Computed values

## Bi2O2S (space group #164)
MACE-MPA-0 (machine-learned potential) results
frequency of the lowest Γ-point optical mode (negative values denote imaginary frequencies): 69.07 cm⁻¹

## Hf5Se (space group #12)
r2SCAN results
frequency of the lowest Γ-point optical mode (negative values denote imaginary frequencies): 41.49 cm⁻¹